Calculated properties

With r²SCAN+rVV10, we obtain for I-42d CaGeN2(100) on P-3m1 CaMg2N2(10-11) a work of separation of 1.19 J m⁻², a shortest interfacial contact distance of 1.25 angstrom and an interface dipole of 2.57 eV.
Calculations on P6$_3$/mmc V$_2$AlC (0001) on top of P4$_2$/nmc ZrO$_2$ (100), coincidence cell 2 with r²SCAN+rVV10 (remark: this method failed a lab check: work of separation) yield a work of separation of 2.33 J m⁻².
Calculations on LiCl (001) with a Hf (0001) overlayer with r²SCAN+rVV10 (remark: this method failed a lab check: a work of adhesion's change between two substrates) yield a work of separation of 0.440 J m⁻², a W$_{ad}$ (capped at 2γ_metal) of 0.444 J m⁻² and a Young–Dupré contact angle of 143 degrees.
With r²SCAN+rVV10, we obtain for Im$\bar{3}$m Na (110) on top of Im$\bar{3}$m W (110) a work of separation of 1.43 J m⁻², a shortest interfacial contact distance of 3.00 angstrom and a contact potential difference V$_{CPD}$ of -2.08 eV.
Calculations on P6$_3$mc GaN (0001)A on top of P6$_3$/mmc MoSe$_2$ (0001) with r²SCAN+rVV10 yield a work of separation of 0.629 J m⁻², a shortest interfacial contact distance of 2.77 angstrom and an interface dipole of 0.228 eV.
Calculations on P2$_1$/m ZrSe$_3$ (001) on top of F$\bar{4}$3m SiGe (110) with r²SCAN+rVV10 yield a work of separation of 0.561 J m⁻², a shortest interfacial contact distance of 2.41 angstrom and an interface dipole of 0.285 eV.
With r²SCAN+rVV10, we obtain for Hf(0001) on Hf-ended SrHfO3(010) (orthorhombic perovskite structure) (remark: this method failed a lab check: a work of adhesion's change between two substrates) a work of separation of 1.92 J m⁻², a W$_{ad}$ (capped at 2γ_metal) of 1.92 J m⁻² and a Young–Dupré contact angle of 96.5 degrees.
Calculations on P4/nmm SrHBr (001) on top of F$\bar{4}$3m InP (100) with r²SCAN+rVV10 yield a work of separation of 0.469 J m⁻², a shortest interfacial contact distance of 3.03 angstrom and an interface dipole of -0.208 eV.
Calculations on P6$_3$/mmc MnBi (10$\bar{1}$0) on top of P4/mmm SrNb$_4$O$_6$ (001) with r²SCAN+rVV10 yield a work of separation of 0.889 J m⁻², a shortest interfacial contact distance of 3.27 angstrom and a contact potential difference V$_{CPD}$ of 3.04 eV.
With r²SCAN+rVV10, we obtain for CaO (001) with a Ta (110) overlayer (remark: this method failed a lab check: a work of adhesion's change between two substrates) a work of separation of 1.27 J m⁻², a W$_{ad}$ (capped at 2γ_metal) of 1.27 J m⁻² and a Young–Dupré contact angle of 124 degrees.
Calculations on P2$_1$/m ZrTe$_3$ (001) on top of Fm$\bar{3}$m CoSi$_2$ (111) with r²SCAN+rVV10 yield a work of separation of 0.672 J m⁻², a shortest interfacial contact distance of 2.66 angstrom and a contact potential difference V$_{CPD}$ of -0.433 eV.
Calculations on P-3m1 SnSe2(0001) on Fm-3m ThO2(111) with r²SCAN+rVV10 yield a work of separation of 0.471 J m⁻², a shortest interfacial contact distance of 3.39 angstrom and an interface dipole of -0.179 eV.